DFT results

We ran HSE06 ΔSCF on r2SCAN geometries on an O_S-V_Mo pair in 2H-molybdenum disulfide (2H polytype, at the measured lattice, charge -2, atom: Mo with 1 O at 1.91 Å and 5 S at 2.35 to 2.45 Å, 1.9 Å from the defect) (remark: such values missed their lab check, which had only other elements) and found that its Mo 3d XPS chemical shift relative to the defect-free host is -0.39 eV.